Relaxed structures from a DFT study of Cd on Ga's site at the Ga core of the 90° Shockley partial in GaAs (F-43m)

They can include metastable forms and reference structures, such as a clean host or a free molecule. Learned potentials proposed many of the starting structures, and made any amorphous part.

The defect in the dipole's cell (As288CdGa287, net moment 1 μB), relaxed in r2SCAN:
576
Lattice="19.6274 -19.6999 0.0151 21.968 19.6999 -0.0305 0 0 16.0337" pbc="T T T"
As 20.442 -16.827 0.017
Ga 22.728 -15.99 0.023
As 15.679 -13.541 0.012
As 22.625 -13.536 0.015
Ga 17.999 -12.719 0.015
Ga 24.902 -12.666 0.008
As 10.977 -10.27 0.023
As 17.969 -10.261 0.01
As 24.879 -10.226 0.004
Ga 20.286 -9.438 0.009
As 20.319 -6.982 0.006
As 27.202 -6.975 0.002
Ga 15.703 -6.152 0.001
Ga 22.634 -6.153 0.004
Ga 29.506 -6.179 0.017
Ga 8.629 -6.106 0.021
As 22.748 -3.698 0.004
As 29.554 -3.732 0.007
As 8.575 -3.629 0.026
Ga 3.832 -2.869 0.022
Ga 18.174 -2.88 -0.004
Ga 25.063 -2.859 -0.002
As 18.48 -0.433 -0.003
Ga 1.133 0.417 0.029
Ga 20.811 0.414 -0.009
As 28.145 2.837 -0.01
As 35.445 2.819 -0.001
As 7.628 2.922 0
As 21.119 2.862 -0.006
Ga 23.458 3.7 -0.003
Ga 37.754 3.702 -0.011
As 30.591 6.079 0.023
As 16.681 6.154 -0.005
As 23.575 6.158 -0.001
Ga 32.927 6.936 -0.004
Ga 18.981 6.971 -0.007
Ga 25.909 6.976 0.005
As 12.135 9.43 -0.014
As 19.018 9.423 -0.003
As 25.952 9.441 0
Ga 14.435 10.214 0.02
Ga 21.317 10.255 -0.008
Ga 28.282 10.263 0.01
As 21.288 12.713 -0.013
As 28.272 12.737 -0.003
Ga 16.695 13.465 -0.015
Ga 23.592 13.539 -0.012
As 23.494 15.996 -0.021
Ga 18.862 16.794 -0.021
As 3.486 -0.416 0.097
Ga 8.037 0.483 0.098
Ga 30.556 3.582 0.069
As 14.41 12.649 0.058
Ga 31.865 -3.011 0.186
As 32.41 -0.622 0.66
As 34.707 -0.616 1.724
Ga 11.084 0.682 1.843
As 12.253 -3.619 1.906
As 28.738 -0.46 1.943
As 16.989 -16.822 2.011
Ga 19.29 -15.989 2.02
As 19.173 -13.539 2.015
As 26.044 -13.487 2.001
Ga 14.465 -12.76 2.017
Ga 21.475 -12.714 2.017
As 14.464 -10.278 2.012
As 21.44 -10.261 2.01
As 28.305 -10.236 1.993
Ga 30.617 -9.489 2.001
Ga 9.812 -9.413 2.031
Ga 16.799 -9.449 2.015
Ga 23.74 -9.426 2.011
As 30.607 -7.067 2.005
As 16.838 -6.982 2.017
As 23.769 -6.977 2.006
As 9.828 -6.919 2.025
Ga 19.173 -6.162 2.012
Ga 26.073 -6.161 2.003
Ga 12.179 -6.1 1.964
As 5.055 -3.664 2.031
As 19.291 -3.703 2.014
As 26.162 -3.709 1.998
Ga 35.107 -3.029 1.992
Ga 21.626 -2.866 2.005
Ga 28.469 -2.916 2.009
Ga 14.675 -2.846 2.003
As 14.986 -0.423 2.012
As 21.904 -0.416 2.004
Ga 17.328 0.394 1.977
Ga 24.246 0.427 1.971
Ga 39.302 0.428 1.974
As 17.659 2.846 1.983
As 4.247 2.876 2.012
As 24.609 2.87 1.998
As 10.903 3.069 1.967
Ga 34.145 3.558 2
Ga 19.979 3.68 1.992
Ga 26.99 3.67 2.004
Ga 6.488 3.78 1.995
Ga 13.226 3.826 1.983
As 20.109 6.139 1.997
As 27.074 6.139 2.008
As 34.095 6.06 1.993
As 13.246 6.246 2.012
Ga 29.428 6.925 2.033
Ga 8.696 7.039 1.958
Ga 15.564 6.975 2.002
Ga 22.423 6.977 2
As 15.579 9.411 2.018
As 22.471 9.438 1.998
As 29.459 9.417 2.013
Ga 17.871 10.233 2.002
Ga 24.788 10.268 2.001
As 17.839 12.681 1.999
As 24.773 12.732 1.995
Ga 20.124 13.517 1.992
Ga 27.094 13.569 2.002
As 20.022 15.97 1.98
Ga 22.301 16.811 1.981
As 21.989 19.268 1.99
Ga 32.895 -6.294 2.102
Ga 7.38 -2.792 2.062
Ga 4.696 0.435 2.072
As 31.695 2.757 2.12
As 32.856 -3.867 2.211
As 7.12 -0.324 2.217
Ga 31.001 0.381 2.395
As 11.745 -0.435 3.871
As 38.099 -0.434 3.908
Ga 27.637 0.396 3.919
Ga 35.709 0.405 3.851
As 20.446 -16.829 4.022
Ga 22.732 -15.993 4.034
As 15.676 -13.554 4.016
As 22.62 -13.544 4.021
Ga 17.998 -12.729 4.017
Ga 24.904 -12.709 4.022
As 10.978 -10.279 4.029
As 17.973 -10.271 4.013
As 24.865 -10.267 4.014
Ga 27.157 -9.461 4.004
Ga 13.303 -9.415 4.013
Ga 20.29 -9.445 4.014
As 20.329 -6.989 4.009
As 27.158 -7.032 4.007
As 13.327 -6.929 4
Ga 29.468 -6.322 4.009
Ga 22.641 -6.153 4.008
Ga 15.684 -6.142 4.026
Ga 8.668 -6.038 4.037
As 29.456 -3.911 3.997
As 36.246 -3.768 4.013
As 15.778 -3.68 4.036
As 22.756 -3.7 4.002
Ga 3.804 -2.879 4.022
Ga 18.147 -2.862 4.015
Ga 25.071 -2.871 3.999
Ga 11.143 -2.847 3.951
As 3.482 -0.421 4.021
As 18.415 -0.41 4.026
As 25.327 -0.419 3.984
Ga 1.155 0.419 3.997
Ga 20.782 0.415 4.012
As 28.134 2.824 4.028
As 35.417 2.847 3.985
As 14.267 2.878 3.976
As 21.117 2.863 3.996
As 7.553 3.013 4.027
Ga 16.575 3.681 3.997
Ga 23.459 3.698 3.997
Ga 37.753 3.689 3.975
Ga 9.804 3.881 4.024
As 16.673 6.134 4.006
As 23.579 6.16 4.002
As 9.829 6.292 3.973
Ga 32.933 6.926 4.007
Ga 12.131 7.045 4.015
Ga 18.976 6.956 4.002
Ga 25.913 6.982 4.006
As 19.012 9.408 4.002
As 12.127 9.465 4.012
As 25.962 9.452 4.004
Ga 14.443 10.199 4.03
Ga 21.311 10.245 4.002
Ga 28.296 10.284 4.01
As 21.282 12.702 3.996
As 28.303 12.77 4.004
Ga 16.695 13.483 4.008
Ga 23.583 13.529 3.996
As 23.476 15.985 3.987
Ga 18.863 16.814 3.972
As 8.678 -3.527 4.051
Ga 14.066 0.414 4.063
Ga 30.561 3.595 4.119
As 30.588 6.084 4.066
As 14.429 12.625 4.063
Ga 31.67 -3.043 4.215
Ga 8.074 0.633 4.35
As 31.149 -0.64 4.725
Ga 10.27 0.627 5.468
As 28.862 -0.613 5.777
As 34.804 -0.481 5.9
Ga 39.266 0.413 5.926
As 10.933 2.952 5.947
As 16.963 -16.833 6.015
Ga 19.273 -16.005 6.023
As 19.163 -13.551 6.023
As 26.035 -13.491 6.043
Ga 14.507 -12.72 6.022
Ga 21.467 -12.725 6.027
As 14.487 -10.253 6.012
As 21.433 -10.27 6.02
As 28.302 -10.23 6.016
Ga 30.609 -9.464 6.035
Ga 9.814 -9.415 6.033
Ga 16.819 -9.445 6.018
Ga 23.732 -9.436 6.016
As 16.862 -6.987 6.011
As 23.759 -6.989 6.014
As 30.604 -7.039 6.038
As 9.826 -6.922 6.038
Ga 19.191 -6.159 6.01
Ga 26.063 -6.188 6.014
Ga 12.175 -6.086 6.022
As 5.002 -3.71 6.024
As 19.317 -3.703 6
As 26.131 -3.745 6.013
As 12.227 -3.596 6.032
Ga 28.433 -3.015 5.987
Ga 21.651 -2.864 6.008
Ga 35.089 -2.944 5.999
Ga 7.301 -2.824 6.039
As 21.95 -0.415 5.995
Ga 24.282 0.434 6.001
As 4.223 2.876 6.032
As 17.681 2.857 6.008
As 24.602 2.879 6.008
Ga 13.225 3.742 5.99
Ga 20.001 3.683 6.004
Ga 26.966 3.689 6.006
Ga 34.231 3.674 6.029
As 20.114 6.142 6.008
As 34.153 6.139 6.009
As 13.251 6.183 5.996
As 27.067 6.152 6.015
Ga 8.69 7.041 5.995
Ga 15.557 6.961 6.013
Ga 22.427 6.972 6.007
Ga 29.413 6.96 6.043
As 15.579 9.398 6.028
As 22.467 9.43 6.007
As 29.452 9.438 6.022
Ga 17.873 10.22 6.005
Ga 24.782 10.251 6.008
As 17.848 12.665 5.999
As 24.753 12.71 6.002
Ga 20.125 13.526 5.997
Ga 27.068 13.534 6.003
As 20.021 15.984 5.981
Ga 22.302 16.822 5.988
As 22 19.282 5.968
Ga 32.906 -6.289 6.076
As 32.876 -3.859 6.14
Ga 14.641 -2.804 6.051
As 6.746 -0.41 6.125
Ga 4.471 0.415 6.076
Ga 17.305 0.411 6.064
As 31.905 2.812 6.132
Ga 6.475 3.771 6.053
As 14.912 -0.347 6.197
Ga 32.563 0.424 6.401
As 10.168 -0.403 7.715
Ga 10.816 -2.798 7.936
As 25.498 -0.416 7.943
Ga 27.9 0.41 7.938
Ga 35.941 0.378 7.875
As 20.427 -16.831 8.035
Ga 22.71 -15.993 8.042
As 15.682 -13.546 8.03
As 22.618 -13.538 8.034
Ga 18.003 -12.727 8.031
Ga 24.895 -12.667 8.032
As 10.981 -10.267 8.04
As 17.977 -10.27 8.023
As 24.875 -10.225 8.025
Ga 13.315 -9.436 8.02
Ga 20.292 -9.44 8.025
Ga 27.174 -9.408 8.016
As 13.36 -6.962 8.001
As 20.332 -6.982 8.018
As 27.201 -6.967 8.023
Ga 15.709 -6.161 8.012
Ga 29.508 -6.179 8.036
Ga 8.595 -6.134 8.042
Ga 22.647 -6.148 8.02
As 36.246 -3.796 7.985
As 8.505 -3.673 8.048
As 15.837 -3.705 8
As 22.772 -3.689 8.014
As 29.564 -3.728 8.033
Ga 3.813 -2.873 8.041
Ga 18.197 -2.878 8.01
Ga 25.094 -2.857 8.019
As 18.538 -0.433 7.995
As 38.248 -0.44 7.967
Ga 1.115 0.412 8.049
Ga 20.859 0.416 7.998
As 35.446 2.815 8.014
As 7.623 2.884 8.02
As 21.134 2.866 8.01
As 28.177 2.854 7.988
As 14.353 3.008 8.011
Ga 23.468 3.701 8.016
Ga 37.756 3.697 8.005
Ga 9.858 3.797 7.961
Ga 16.639 3.752 8.013
As 30.596 6.099 8.039
As 9.833 6.226 7.978
As 16.707 6.186 8.019
As 23.577 6.158 8.016
Ga 32.935 6.943 8.015
Ga 12.132 7 7.999
Ga 19.002 6.991 8.013
Ga 25.909 6.967 8.023
As 12.13 9.428 8.008
As 19.024 9.436 8.016
As 25.945 9.43 8.017
Ga 14.436 10.201 8.031
Ga 28.271 10.248 8.029
Ga 21.321 10.262 8.01
As 21.285 12.717 8.005
As 28.247 12.714 8.015
Ga 16.697 13.463 7.997
Ga 23.587 13.538 8.007
As 23.48 15.994 7.998
Ga 18.866 16.796 7.989
As 3.456 -0.421 8.116
Ga 7.885 0.402 8.115
Ga 30.584 3.613 8.085
As 14.416 12.633 8.062
Ga 31.883 -3.02 8.199
Ga 13.867 0.626 8.257
As 32.45 -0.631 8.66
Ga 11.642 0.627 9.336
As 34.728 -0.626 9.744
As 12.249 -3.58 9.881
As 10.968 2.948 9.931
As 16.984 -16.825 10.032
Ga 19.285 -15.992 10.042
As 19.172 -13.541 10.037
As 26.04 -13.498 10.017
Ga 14.47 -12.759 10.034
Ga 21.473 -12.713 10.037
As 14.47 -10.278 10.029
As 21.442 -10.259 10.03
As 28.3 -10.233 10.011
Ga 16.808 -9.459 10.026
Ga 30.607 -9.474 10.016
Ga 9.817 -9.406 10.049
Ga 23.74 -9.419 10.031
As 30.601 -7.053 10.03
As 16.856 -6.997 10.019
As 23.774 -6.969 10.026
As 9.833 -6.911 10.037
Ga 19.187 -6.164 10.024
Ga 12.182 -6.067 9.968
Ga 26.079 -6.147 10.027
As 19.32 -3.704 10.02
As 26.183 -3.695 10.027
Ga 35.124 -3.041 10.004
Ga 21.656 -2.86 10.018
Ga 28.497 -2.903 10.049
Ga 14.696 -2.827 9.979
As 28.813 -0.45 10.009
As 15.222 -0.414 9.987
As 21.987 -0.413 9.995
Ga 17.507 0.407 10.019
Ga 24.348 0.421 9.972
Ga 39.294 0.424 9.996
As 4.233 2.871 10.028
As 17.712 2.865 10.013
As 24.632 2.871 10.011
Ga 34.148 3.564 10.017
Ga 20.017 3.695 10.018
Ga 27.011 3.658 10.03
Ga 6.48 3.761 9.989
Ga 13.213 3.834 9.992
As 27.084 6.131 10.021
As 34.101 6.065 10.01
As 20.125 6.151 10.017
As 13.268 6.251 10.017
Ga 8.689 7.04 9.969
Ga 15.576 6.991 10.024
Ga 22.434 6.983 10.021
As 15.584 9.424 10.037
As 22.473 9.442 10.017
As 29.462 9.421 10.031
Ga 17.875 10.242 10.021
Ga 24.788 10.266 10.02
As 17.839 12.689 10.017
As 24.765 12.727 10.014
Ga 20.124 13.523 10.011
Ga 27.082 13.559 10.022
As 20.018 15.976 9.998
Ga 22.298 16.814 10.003
As 21.989 19.272 10.023
Ga 32.903 -6.319 10.104
As 5.031 -3.678 10.051
Ga 7.348 -2.806 10.094
Ga 4.647 0.425 10.107
As 31.71 2.78 10.128
Ga 29.434 6.93 10.056
As 32.886 -3.905 10.199
As 7.026 -0.351 10.255
Ga 31.11 0.39 10.406
As 11.791 -0.37 11.643
Ga 11.197 -2.758 11.939
As 38.095 -0.434 11.933
Ga 35.703 0.402 11.883
Ga 9.841 3.846 11.936
As 20.447 -16.829 12.046
Ga 22.733 -15.992 12.049
As 15.675 -13.555 12.035
As 22.621 -13.542 12.042
Ga 17.997 -12.728 12.037
Ga 24.906 -12.705 12.032
As 10.981 -10.276 12.045
As 17.973 -10.27 12.033
As 24.869 -10.26 12.031
Ga 13.304 -9.408 12.024
Ga 20.29 -9.442 12.032
Ga 27.161 -9.447 12.021
As 20.331 -6.986 12.028
As 27.165 -7.016 12.03
As 13.331 -6.92 12
Ga 29.469 -6.272 12.035
Ga 15.695 -6.156 12.013
Ga 22.643 -6.146 12.029
Ga 8.68 -6.02 12.047
As 29.491 -3.86 12.046
As 36.246 -3.768 12.038
As 15.807 -3.704 11.998
As 22.766 -3.693 12.025
Ga 3.806 -2.879 12.049
Ga 18.175 -2.869 12.017
Ga 25.085 -2.861 12.032
As 18.54 -0.425 12.05
As 25.372 -0.414 12.015
Ga 1.16 0.419 12.041
Ga 14.105 0.379 11.967
Ga 20.876 0.414 12.021
Ga 27.709 0.369 12.041
As 35.411 2.846 12.006
As 14.281 2.866 11.969
As 21.141 2.867 12.021
As 7.573 3.003 12.017
Ga 16.575 3.682 12.008
Ga 23.479 3.697 12.02
Ga 37.748 3.686 11.997
As 16.68 6.137 12.023
As 23.59 6.16 12.019
As 9.839 6.268 11.96
Ga 32.935 6.928 12.024
Ga 18.98 6.96 12.019
Ga 25.923 6.981 12.022
Ga 12.128 7.061 12
As 19.014 9.413 12.02
As 12.125 9.478 12.018
As 25.969 9.453 12.019
Ga 14.443 10.206 12.048
Ga 21.312 10.25 12.021
Ga 28.302 10.29 12.027
As 21.281 12.706 12.015
As 28.313 12.777 12.018
Ga 16.693 13.485 12.027
Ga 23.583 13.532 12.016
As 23.476 15.988 12.01
Ga 18.86 16.815 11.994
As 8.714 -3.507 12.05
As 3.496 -0.419 12.086
As 28.145 2.819 12.056
Ga 30.562 3.59 12.139
As 30.593 6.083 12.085
As 14.426 12.629 12.084
Ga 31.744 -3.029 12.186
Ga 8.072 0.617 12.32
As 31.331 -0.663 12.598
Ga 10.356 0.702 13.264
As 28.918 -0.527 13.944
As 10.944 2.994 13.919
As 16.963 -16.831 14.036
Ga 19.274 -16.001 14.045
As 19.163 -13.547 14.044
Ga 14.502 -12.718 14.038
Ga 21.467 -12.72 14.044
As 21.434 -10.266 14.039
As 14.483 -10.249 14.026
As 28.309 -10.236 14.024
Ga 30.611 -9.457 14.045
Ga 9.817 -9.409 14.049
Ga 16.814 -9.437 14.035
Ga 23.733 -9.43 14.032
As 16.852 -6.978 14.025
As 23.762 -6.982 14.035
As 9.838 -6.913 14.047
Ga 19.184 -6.16 14.029
Ga 26.065 -6.168 14.034
Ga 12.184 -6.073 14.024
As 5.033 -3.695 14.042
As 19.309 -3.705 14.024
As 26.152 -3.727 14.041
As 12.258 -3.585 14.017
Ga 14.685 -2.851 14.009
Ga 21.644 -2.865 14.027
Ga 28.439 -2.905 14.017
Ga 35.09 -2.943 14.029
Ga 7.352 -2.832 14.045
As 34.837 -0.481 13.952
As 15.018 -0.436 14.018
As 21.952 -0.418 14.036
Ga 17.355 0.397 14.036
Ga 24.278 0.428 14.026
Ga 39.261 0.414 13.951
As 4.245 2.881 14.046
As 17.666 2.85 14.023
As 24.609 2.876 14.032
Ga 19.989 3.68 14.022
Ga 26.974 3.692 14.033
Ga 34.217 3.667 14.05
Ga 6.495 3.779 14.034
Ga 13.232 3.79 13.957
As 20.114 6.14 14.024
As 34.149 6.134 14.027
As 13.249 6.22 13.982
As 27.07 6.156 14.034
Ga 8.706 7.032 13.984
Ga 15.559 6.973 14.024
Ga 22.429 6.971 14.023
As 15.579 9.41 14.048
As 22.471 9.431 14.022
As 29.457 9.44 14.039
Ga 17.874 10.225 14.023
Ga 24.788 10.256 14.023
As 17.847 12.669 14.02
As 24.765 12.718 14.018
Ga 20.124 13.528 14.016
Ga 27.084 13.546 14.018
As 20.02 15.986 14.004
Ga 22.302 16.823 14.011
As 21.994 19.282 13.997
As 26.047 -13.486 14.051
As 30.605 -7.032 14.053
Ga 32.905 -6.276 14.1
Ga 4.547 0.428 14.122
Ga 29.417 6.958 14.062
As 32.875 -3.85 14.162
As 6.868 -0.404 14.183
As 31.895 2.792 14.151
Ga 32.577 0.404 14.375
As 10.619 -0.322 15.721
Ga 27.759 0.392 15.916
Ga 35.955 0.387 15.911
Ga 9.854 3.824 15.93
Ga 13.311 -9.434 16.035
Ga 27.18 -9.416 16.027
As 13.354 -6.959 16.014
As 36.241 -3.796 16.014
As 15.815 -3.695 16.028
Ga 10.924 -2.795 15.978
As 25.388 -0.418 16.017
As 38.251 -0.442 15.995
Cd 13.598 0.47 15.984
As 14.238 3.003 15.999
Ga 16.554 3.707 16.018
As 9.844 6.245 15.988
Ga 12.147 7.004 16.005
